Simulation summary

With r2SCAN+SOC, we obtain for Ca2TeF2 [P-3m1] (-1.5% biaxial strain in the (11-20) plane) a me* of 0.56 mₑ.

With DFT-HSE06, we obtain for TiKRbCl6 [I-4] (fixed RbKZrCl6 cell) (remark: doubtful) a me* of 3.25 mₑ.